Simulation summary

[r²SCAN] lanthanum at the Σ9 (114)[1-10] symmetric tilt grain boundary in bcc molybdenum, solute at its minimum-energy site, area per solute 0.84 nm²: d_min(La-Mo) at the La solute = 2.73 angstrom, Bader charge of solute La = 0.98 e, μ_Hirshfeld(La solute) = 0.00 Bohr magnetons, volume of the Voronoi polyhedron around the La solute = 21.0 Å3